Computed values

Ni5Pt7 [P-1] was studied in r2SCAN, where its cell volume per atom equals 13.6 Å³/atom.
Within r2SCAN, monoclinic Ta2VC2 [C2/m] is found to have a density of states at the Fermi level of 0.39 per eV per atom.
Within r2SCAN+rVV10, orthorhombic Tl2CeSbS4 [Imma] is found to have a convex hull distance ΔE_hull of 49 meV/atom, a cohesive energy (E_coh) of 4.02 eV per atom, a ρ of 6.24 g/cm^3 and a formation enthalpy with spin-orbit coupling of -0.963 eV per atom.
Within r2SCAN+rVV10, trigonal RbSnAs [P3m1] is found to have an E(VB) − E(VB−1) of 0.74 eV.
tetragonal Ag4SiTe5 [I4] was studied in r2SCAN+rVV10, where its colour parameter L* equals 66, its CIELAB a* equals 3, its b* (CIELAB color) equals 1 and its chroma (C*ab) equals 3.
Within r2SCAN+rVV10, monoclinic Ag2Hg3US6 [C2/m] is found to have a cell volume per atom of 23.1 Å³/atom.
Within r2SCAN, trigonal Zr2Co3CuAl2 [P3m1] is found to have a magnetization M of 0.00 μ_B/atom.
Within r2SCAN, trigonal Ti3NbAl2C2 [P3m1] is found to have a mean net atomic charge of Ti from Bader analysis of 1.45 e, a mean net atomic charge of Nb from Bader analysis of 1.03 e, a mean net atomic charge of Al from Bader analysis of -0.69 e and a mean net atomic charge of C from Bader analysis of -2.00 e.
Within r2SCAN, monoclinic Ca3Ni4Al2 [C2/m] is found to have a zz component of the Al electric-field-gradient tensor in its principal axis system of 3.67 ×10²¹ V/m², an asymmetry parameter of the electric field gradient at Al of 0.29, a magnitude of CQ(Al) of 13.0 MHz and a frequency of the uppermost Al NQR line of 3.84 MHz.
β-KFeSiO4 was studied in r2SCAN+U, where its number of electrons in occupied 3p states per K atom equals 6.0, its potassium 3p band centre (filled states only, valence band top at zero) equals -11.48 eV, its number of electrons in occupied 3d states per Fe atom equals 5.7, its iron 3d band centre (filled states only, valence band top at zero) equals -4.89 eV, its number of electrons in occupied 3p states per Si atom equals 0.9 and its silicon 3p band centre (filled states only, valence band top at zero) equals -3.73 eV.
orthorhombic Ta2Ge [Pnma] was studied in r2SCAN, where its C44 equals 122 GPa, its C55 equals 89.9 GPa and its C66 equals 163 GPa.
Within r2SCAN, triclinic CuAu4Si [P-1] is found to have a C24 of 5.5 GPa, a C25 of 0.9 GPa, a C26 of -14.9 GPa, a C34 of -11.7 GPa, a C35 of 5.6 GPa and a C36 of -13.2 GPa.
triclinic C9H7IN2O [P-1] was studied in r2SCAN+rVV10, where its zz component of the O electric-field-gradient tensor in its principal axis system equals -15.7 ×10²¹ V/m², its asymmetry parameter of the electric field gradient at O equals 0.10, its magnitude of CQ(O) equals 9.73 MHz, its frequency of the uppermost O NQR line equals 2.91 MHz, its zz component of the I electric-field-gradient tensor in its principal axis system equals 109 ×10²¹ V/m² and its asymmetry parameter of the electric field gradient at I equals 0.06.
Within r2SCAN+rVV10, monoclinic Ru2Re(NH3)10Cl10 [C2/m] is found to have a Bader volume averaged over Ru sites of 13.1 Å³, a Bader volume averaged over Re sites of 13.2 Å³, a Bader volume averaged over N sites of 14.1 Å³, a Bader volume averaged over H sites of 3.4 Å³ and a Bader volume averaged over Cl sites of 29.5 Å³.
Within r2SCAN+U, Mn3TeO8 [Cmc21] is found to have an electron density-of-states effective mass of 7.5 m₀, a CB effective density of states at 300 K of 5.2e+20 per cm³, an energy distance to the next-lowest conduction band with the same spin orientation of 0.00 eV, an effective hole mass of 5.7 m₀, a valence band DOS mass of 5.6 m₀ and an effective density of states in the valence band at 300 K of 3.3e+20 per cm³.
orthorhombic Hf4AuZn3 [Pmm2] was studied in r2SCAN, where its (ρλ)_max (worst transport axis) equals 43.7 ×10⁻¹⁶ Ω m².
triclinic BiB3S6 [P1] was studied in r2SCAN, where its formation energy from the elements equals -0.39 eV per atom.
trigonal EuGeRuO6 [P312] was studied in HSE06, where its calculated band gap equals 2.54 eV.
orthorhombic Cs5TaS4Br2 [Amm2] was studied in r2SCAN+rVV10, where its NN Ta–S separation equals 2.27 Å, its NN Cs–S separation equals 3.38 Å and its NN Cs–Br separation equals 3.51 Å.
Within r2SCAN+U, orthorhombic Na2NiAlF7 [Imma] is found to have a shear elastic modulus of 42.0 GPa, a modulus of elasticity of 106 GPa, a negative ratio of transverse to axial strain of 0.26, a ρ of 3.40 g/cm^3, a bulk modulus B of 72.7 GPa and a universal anisotropy of 0.19.
Within r2SCAN+U, monoclinic MnFeO4 [P2/c] is found to have a saturation magnetic polarisation Js of 1.43 T and a P(EF) of 100 %.
tetragonal SrCaYBiO6 [P-4n2] was studied in r2SCAN, where its electron density-of-states effective mass equals 0.88 m₀, its CB effective density of states at 300 K equals 2.1e+19 per cm³, its energy of the next conduction band above the lowest one equals 0.00 eV, its effective hole mass equals 2.5 m₀, its valence band DOS mass equals 7.6 m₀ and its effective density of states in the valence band at 300 K equals 5.3e+20 per cm³.
Within r2SCAN+U+rVV10, monoclinic Mn2PtI8 [C2/m] is found to have a Mn-projected spin moment magnitude from a calculation with spin-orbit coupling of 4.48 μ_B.
rhombohedral SrPt(BO3)2 [R-3] was studied in r2SCAN, where its convex hull distance ΔE_hull equals 17 meV/atom, its cohesive energy (E_coh) equals 5.91 eV per atom, its ρ equals 5.77 g/cm^3 and its formation enthalpy with spin-orbit coupling equals -2.228 eV per atom.